Compound & Symmetry & Case & Method & Remark & Enthalpy of formation [eV atom⁻¹] \\
\hline
TaWN & P4/nmm & - & r2SCAN meta-GGA & - & -0.83 \\
AgCuIn$_2$ & P-6m2 & - & SOGGA & - & 0.08 \\
MnCo$_3$ & P4/mmm & - & BLYP & doubtful: it includes the strain energy of another functional's geometry & 0.08 \\
Sc$_6$AsPS$_4$ & Pmmm & SL with (m, n) = (1, 1) & DFT-LDA & doubtful: it includes the strain energy of another functional's geometry & -2.04 \\